Calculated properties

## InGaZnO4 in the amorphous state, Zn atom (neighbours O at 2.00, 2.02, 2.03 and 2.44 Å; H at 1.59 Å; nearest metal Zn at 2.85 Å; 1.59 Å from the defect) at interstitial H (charge -1; as H on metal; nearest metals Zn at 1.6 Å, In at 2.1 Å, Zn at 2.8 Å, In at 3.0 Å and Ga at 3.3 Å)
LAK on r²SCAN geometries results
remark: such values missed their lab check; a learned potential made the glass; usually not the lowest form at this charge
⁶⁷Zn NMR quadrupolar coupling parameter C_Q: -22.5 MHz
electric field gradient asymmetry parameter: 0.52

## non-crystalline In-Zn oxide of metal composition In:Zn = 1:3, Zn atom (with a share of the trapped electrons; neighbours O at 1.95, 1.98 and 2.10 Å; nearest metal Zn at 2.51 Å; 1.63 Å from the defect) at an O vacancy (charge 0; the missing O was bonded to 2 In and 2 Zn; nearest metals Zn at 1.6 Å, In at 2.0 Å, Zn at 2.2 Å, In at 2.6 Å and Zn at 2.7 Å)
HSE06 on r²SCAN geometries results
remark: such values missed their lab check; a learned potential made the glass; it may ionize in a larger cell
⁶⁷Zn NMR quadrupolar coupling parameter C_Q: 14.9 MHz
electric field gradient asymmetry parameter: 0.53

## non-crystalline In–Ga–Zn oxide with [In]:[Ga]:[Zn] = 5:1:3, Zn atom (bonded to 5 O; 2.24 Å from the defect) at an O vacancy (charge +2; the missing O was bonded to 2 In and 1 Zn; nearest metals Zn at 2.2 Å, In at 2.3 Å, In at 2.7 Å, Zn at 3.2 Å and In at 3.3 Å)
HSE06 on r²SCAN geometries results
remark: such values missed their lab check; a learned potential made the glass
⁶⁷Zn NMR quadrupolar coupling parameter C_Q: -23.7 MHz

## non-crystalline In-Zn oxide of metal composition In:Zn = 1:5, Zn atom (bonded to 4 O at 1.93 to 1.99 Å), defect-free quenched configuration #1
r2SCAN results
remark: such values missed their lab check; a learned potential made the glass
⁶⁷Zn NMR quadrupolar coupling parameter C_Q: 15.0 MHz
electric field gradient asymmetry parameter: 0.82

## non-crystalline In-Zn oxide of metal composition In:Zn = 1:1, Zn atom (bonded to 4 O; 3.41 Å from the defect) at an O vacancy (charge +2; the missing O was bonded to 3 In and 1 Zn; nearest metals Zn at 2.1 Å, In at 2.2 Å, In at 2.5 Å, In at 2.7 Å and Zn at 3.4 Å)
r2SCAN results
remark: such values missed their lab check; a learned potential made the glass
⁶⁷Zn NMR quadrupolar coupling parameter C_Q: 15.0 MHz
electric field gradient asymmetry parameter: 0.69

## non-crystalline In–Ga–Zn oxide with [In]:[Ga]:[Zn] = 5:1:6, Zn atom (bonded to 4 O; 3.13 Å from the defect) at interstitial H (charge -1; as H on metal; nearest metals Zn at 1.7 Å, In at 2.0 Å, In at 2.8 Å, In at 3.0 Å and Zn at 3.1 Å)
HSE06 on r²SCAN geometries results
remark: such values missed their lab check; a learned potential made the glass; usually not the lowest form at this charge
⁶⁷Zn NMR quadrupolar coupling parameter C_Q: 18.5 MHz

## non-crystalline In-Zn oxide of metal composition In:Zn = 2:1, Zn atom (bonded to 4 O; 3.68 Å from the defect) at an O vacancy (charge 0; the missing O was bonded to 3 In; nearest metals In at 1.6 Å, In at 2.0 Å, In at 2.3 Å, In at 3.6 Å and In at 3.6 Å)
HSE06 on r²SCAN geometries results
remark: such values missed their lab check; a learned potential made the glass; it may ionize in a larger cell
⁶⁷Zn NMR quadrupolar coupling parameter C_Q: 25.0 MHz

## non-crystalline In–Ga–Zn oxide with [In]:[Ga]:[Zn] = 1:1:4, Zn atom (bonded to 4 O; 3.69 Å from the defect) at interstitial H (charge -1; as a hydroxyl; nearest metals Zn at 2.3 Å, In at 2.6 Å, Ga at 2.7 Å, In at 2.8 Å and Ga at 2.8 Å)
LAK on r²SCAN geometries results
remark: such values missed their lab check; a learned potential made the glass; it may ionize in a larger cell; metals trap two of the electrons, and in HSE06 such forms are almost never as stable as charge +1
⁶⁷Zn NMR quadrupolar coupling parameter C_Q: 23.8 MHz

## non-crystalline In–Ga–Zn oxide with [In]:[Ga]:[Zn] = 3:1:1, Zn atom (bonded to 4 O; 2.56 Å from the defect) at an O vacancy holding two H (charge +2; as one H on metal and a hydroxyl; the missing O was bonded to 1 In and 3 Zn; nearest metals In at 2.0 Å, Zn at 2.1 Å, Zn at 2.3 Å, Zn at 2.8 Å and Zn at 3.1 Å)
HSE06 on r²SCAN geometries results
remark: such values missed their lab check; a learned potential made the glass
⁶⁷Zn NMR quadrupolar coupling parameter C_Q: 8.6 MHz

## amorphous In-Ga-Zn oxide (In:Ga:Zn = 3:1:2), Zn atom (bonded to 4 O at 1.88 to 2.05 Å), defect-free, quenched sample 2
HSE06 on r²SCAN geometries results
remark: such values missed their lab check; a learned potential made the glass
⁶⁷Zn NMR quadrupolar coupling parameter C_Q: -22.9 MHz

## non-crystalline In–Ga–Zn oxide with [In]:[Ga]:[Zn] = 1:3:2, Zn atom (bonded to 5 O; 2.45 Å from the defect) at interstitial H (charge -1; as a hydroxyl; nearest metals Zn at 2.4 Å, In at 2.7 Å, In at 2.8 Å, Ga at 2.8 Å and Ga at 3.0 Å)
HSE06 on r²SCAN geometries results
remark: such values missed their lab check; a learned potential made the glass; it may ionize in a larger cell; metals trap two of the electrons, and in HSE06 such forms are almost never as stable as charge +1
⁶⁷Zn NMR quadrupolar coupling parameter C_Q: -17.8 MHz

## non-crystalline In-Zn oxide of metal composition In:Zn = 1:2, Zn atom (neighbours O at 1.93, 1.97 and 1.99 Å; H at 1.60 Å; nearest metal In at 2.82 Å; 1.6 Å from the defect) at interstitial H (charge -1; as H on metal; nearest metals Zn at 1.6 Å, In at 2.0 Å, Zn at 2.3 Å, Zn at 2.8 Å and In at 3.3 Å)
r2SCAN results
remark: such values missed their lab check; a learned potential made the glass; usually not the lowest form at this charge
⁶⁷Zn NMR quadrupolar coupling parameter C_Q: 16.0 MHz
electric field gradient asymmetry parameter: 0.89